First-principles data

When Pa(101) (I4/mmm) on a TiRu(100) (Pm-3m) substrate is calculated with r²SCAN+rVV10, the ideal work of separation is 5.33 J m⁻², the minimum interfacial distance is 2.70 Å and the Φ(Pa) − Φ(TiRu) is -0.35 eV.
We ran r²SCAN+rVV10 on a CuZn(110) coating on Ca-terminated CaSnO3(010) (remark: this method failed a lab check: a work of adhesion's change between two substrates) and found that its ideal work of separation is 0.85 J m⁻², its adhesion work (no more than twice the surface energy of the metal) is 0.85 J m⁻² and its contact angle θ is 118 °.
We ran r²SCAN+rVV10 on a Cu(111) coating on Ta2O5(100) (remark: this method failed a lab check: a work of adhesion's change between two substrates) and found that its ideal work of separation is 0.83 J m⁻², its adhesion work (no more than twice the surface energy of the metal) is 0.83 J m⁻² and its contact angle θ is 124 °.
We ran r²SCAN+rVV10 on KLaO2(10-14) (R-3m) on an AlGa3N4(010) (Cm) [wurtzite (11-20)] substrate and found that its ideal work of separation is 1.82 J m⁻², its minimum interfacial distance is 1.84 Å and its interface dipole is -3.58 eV.
We ran r²SCAN+rVV10 on Ir(111) on TiN(110) (rock salt structure) and found that its ideal work of separation is 4.13 J m⁻², its adhesion work (no more than twice the surface energy of the metal) is 4.13 J m⁻², its contact angle θ is 65 ° and its interfacial separation is 2.09 Å.
When SnO(001) (P4/nmm) on a Ca2ZnN2(001) (I4/mmm) substrate is calculated with r²SCAN+rVV10, the ideal work of separation is 0.38 J m⁻², the minimum interfacial distance is 3.54 Å and the interface dipole is 1.57 eV.
When TiTc(100) (Pm-3m) on a TaMoN(001) (P4/nmm) substrate is calculated with r²SCAN+rVV10, the ideal work of separation is 4.53 J m⁻², the minimum interfacial distance is 2.08 Å and the Φ(TiTc) − Φ(TaMoN) is 1.37 eV.
When Y6WO12(01-12) (R-3) on a Ba3P14(010) (P21/c) substrate is calculated with r²SCAN+rVV10, the ideal work of separation is 1.01 J m⁻², the minimum interfacial distance is 2.51 Å and the interface dipole is -1.12 eV.
When TaN(11-20) (P-6m2) on a Ti(0001) (P63/mmc) substrate is calculated with r²SCAN+rVV10, the ideal work of separation is 5.13 J m⁻², the minimum interfacial distance is 2.24 Å and the Φ(TaN) − Φ(Ti) is -0.10 eV.
We ran r²SCAN+rVV10 on Li(110) on Ti2N(111) (anti-rutile structure) and found that its ideal work of separation is 1.66 J m⁻², its adhesion work (no more than twice the surface energy of the metal) is 1.10 J m⁻², its contact angle θ is 0 ° and its interfacial separation is 2.09 Å.
When P63/mcm Ti5Si3(10-10) on Pm-3m VRh3(110) is calculated with r²SCAN+rVV10, the ideal work of separation is 5.60 J m⁻², the minimum interfacial distance is 2.31 Å and the Φ(Ti5Si3) − Φ(VRh3) is -0.32 eV.
We ran r²SCAN+rVV10 on Au(111) on MgWO4(010) (wolframite structure) (remark: this method failed a lab check: a work of adhesion's change between two substrates) and found that its ideal work of separation is 0.52 J m⁻², its adhesion work (no more than twice the surface energy of the metal) is 0.52 J m⁻² and its contact angle θ is 125 °.